DFT results

compound & symmetry & system & functional & remark & result \\
\hline
Cd3HgZn3Te7 & R3m & point defect Mg_Zn (site 1 of 3), 1 in 9 & DFT (r2SCAN) & - & unit-cell edge length a 4.511 Å; c lattice constant 77.70 Å; mean dopant–neighbour distance over the 4 closest atoms 2.816 Å; atomic volume change ΔΩ/Ω0 0.792 % \\
Y3RhIn2Al3 & P-62m & - & DFT-PBEsol & without LO-TO splitting & top zone-centre optical mode 328 cm^-1 \\